{"formula": "La3ScO6", "sg": "R-3", "xc": "r²SCAN", "enthalpy of formation [eV atom⁻¹]": -3.8}
{"formula": "ZrTi2Se6", "sg": "C2/m", "case": "2D sheet, 1 layer", "xc": "vdW-DF3-opt1", "remark": "doubtful: it includes the strain energy of another functional's geometry", "enthalpy of formation [eV atom⁻¹]": -1.1}
{"formula": "strontium mononitride", "sg": "C2/m", "xc": "MS1", "remark": "doubtful: it includes the strain energy of another functional's geometry", "enthalpy of formation [eV atom⁻¹]": -0.5}
{"formula": "CoPd2Ni4", "sg": "R3m", "xc": "optPBE-vdW", "remark": "doubtful: it includes the strain energy of another functional's geometry", "enthalpy of formation [eV atom⁻¹]": 0.1}